Calculated properties

TiTaCu (space group P4/nmm)
functional: SevenNet-l3i5 (machine-learned potential)
remark: without LO-TO splitting
highest phonon wavenumber at q = 0 (without LO–TO splitting): 252 cm⁻¹